Simulation summary

crystal  system  functional  remark  alloy formation energy referenced to the corresponding InSbTe3 and GaSbTe3 sheets [meV per atom]
GaIn2Sb3Te9  atomically thin sheet  DFT (PBE)  doubtful: it includes the strain energy of another functional's geometry  -0.147